gaseous phosphorus pentafluoride (PF5), F atom (bonded to P; F-P 1.54 Å; one of 3 alike), isolated molecule
functional: RPBE ΔSCF on r2SCAN+rVV10 geometries
core-level F 1s binding energy (from the vacuum level, calibrated to one measured line): 694.99 eV
core-level F 1s binding-energy shift (relative to F bonded to H in gaseous HF): 0.68 eV